Computed values

* bare Al(110) following hydrogen adsorption, 6.7 × 10¹⁴ cm⁻² H added, in-plane supercell area: 0.90 nm2: r2SCAN+rVV10 (remark: a rebuilt layer, which a real surface needn't reach; from a provisional projection) mean ICOHP before the modification step for the back bonds to aluminum that remain intact, at a lifted surface aluminum atom bonded to 5 of the added hydrogen atoms -2.68 eV, average back-bond ICOHP after modification (intact bonds to Al only, lifted surface Al coordinated to 5 added H) -0.80 eV